## monoclinic BaMgP$_2$O$_7$ (P2$_1$/c, No. 14)
r²SCAN results
remark: without LO-TO splitting
highest zone-center phonon frequency: 1209 cm⁻¹

## triclinic C$_3$H$_4$LiN$_7$O (P$\bar{1}$, No. 2)
r2SCAN+rVV10 results
remark: without LO-TO splitting
highest zone-center phonon frequency: 3206 cm⁻¹

## hexagonal zirconium nickel arsenide (Zr$_2$NiAs$_2$) (P6$_3$/mmc, No. 194)
r²SCAN results
remark: without LO-TO splitting
highest zone-center phonon frequency: 325 cm⁻¹

## SrPd2Sb2 (P4/nmm)
r²SCAN results
remark: without LO-TO splitting
highest zone-center phonon frequency: 178 cm⁻¹

## monoclinic Na$_3$Ni(CO$_3$)(PO$_4$) (P2$_1$/m, No. 11)
r2SCAN+U results
remark: without LO-TO splitting
highest zone-center phonon frequency: 1551 cm⁻¹

## triclinic C$_{22}$H$_{12}$MnO$_8$ (P$\bar{1}$, No. 2)
r2SCAN+rVV10 results
remark: without LO-TO splitting
highest zone-center phonon frequency: 3205 cm⁻¹

## orthorhombic ordered Mg$_{0.4}$Cd$_{0.2}$Zn$_{0.4}$Se (Imm2, No. 44)
r2SCAN+rVV10 results
remark: without LO-TO splitting
highest zone-center phonon frequency: 312 cm⁻¹

## monoclinic Na$_2$ZnGe$_2$S$_6$ (Cc, No. 9)
r²SCAN results
remark: without LO-TO splitting
highest zone-center phonon frequency: 438 cm⁻¹

## rhombohedral ordered Ba$_{1.5}$Sr$_{0.5}$MgTeO$_6$ (R3m, No. 160)
r²SCAN results
remark: without LO-TO splitting
highest zone-center phonon frequency: 746 cm⁻¹

## triclinic Cu$_3$Mo$_2$O$_8$(OH)$_2$ (P$\bar{1}$, No. 2)
r²SCAN results
remark: without LO-TO splitting
highest zone-center phonon frequency: 3602 cm⁻¹

## orthorhombic cesium magnesium hydride (Cs$_4$Mg$_3$H$_{10}$) (Cmce, No. 64)
r²SCAN results
remark: without LO-TO splitting
highest zone-center phonon frequency: 1265 cm⁻¹

## AgSnAsS4 (Imma)
r²SCAN results
remark: has imaginary modes; without LO-TO splitting
highest zone-center phonon frequency: 336 cm⁻¹